Computed values

[the learned potential PET-MAD, at its own relaxed structure and not DFT's] HfRu2 (space group No. 194): volume in a learned potential, at its own relaxed structure = 16.10 Å³ per atom, formation energy in a learned potential, at its own relaxed structures = -0.406 eV per atom, energy above rivals in a learned potential, at its own relaxed structures = 178 meV per atom
[r2SCAN+U] LaV3O6 (space group No. 20): density = 5.58 g/cm³, energy above competing phases = 65 meV/atom
[r2SCAN+rVV10] Bi3SbTe6 (space group P21/m): formation energy = -0.19 eV/atom
[r²SCAN] ReSi18(NH)9(NH2)N20 (space group No. 1): formation energy = -0.93 eV/atom
[r2SCAN+U] YW2O6 (space group No. 12): bulk modulus = 148 GPa
[r2SCAN+rVV10] Au4Bi2S (space group No. 65): magnetic moment = 0.00 μB/atom
[r²SCAN] Mo6Co5Si7(31-1) surface (space group No. 12), NSP calculation: surface energy = 2.51 J/m2
[r2SCAN+rVV10] ordered TlSbTe0.5Se0.5S(100) surface (space group No. 2): ionization potential = 4.90 eV
[GGA-PBEsol] Ti5B4S3 (space group No. 187): density = 4.69 g/cm³, energy above competing phases = 18 meV/atom, states at Fermi level = 0.20 per eV per atom
[r2SCAN+rVV10] YMg2PO6 (space group No. 148): volume = 10.2 Å³/atom
[r²SCAN] Rb8Ba6Lu6PdTe7O42 (space group No. 148): magnetic moment = 0.00 μB/atom
[the RPA on a second structure type (on r2SCAN's orbitals)] silver(I) iodide (space group No. 216), type: rock salt: relative energy of the rock-salt form by the RPA = 21 meV per atom
[r²SCAN] AlRhZrO5 (space group No. 14): energy above competing phases = 63 meV/atom, cohesive energy = 6.28 eV/atom
[diffusion Monte Carlo on cohesion (with LDA's fixed nodes)] anti-Ruddlesden–Popper Ca4As2O: cohesive energy by diffusion Monte Carlo = 4.18 eV per atom
[r²SCAN] full-Heusler ScCo2Ge: volume = 13.2 Å³/atom
[r2SCAN with spin-orbit coupling in second variation] ThFe4Ni8 (space group I4/mmm): orbital moment of the most magnetic atom in r2SCAN = 0.041 μB